Calculated properties

We ran RPBE on ordered In0.2Ga0.4Al0.4Sb [#160] (remark: doubtful: it includes the strain energy of another functional's geometry) and found that its heat of formation is -0.15 eV atom⁻¹. We ran rSCAN on Pb3PSb [#3] (ordered variant in P2) (remark: doubtful: it includes the strain energy of another functional's geometry) and found that its heat of formation is 0.16 eV atom⁻¹.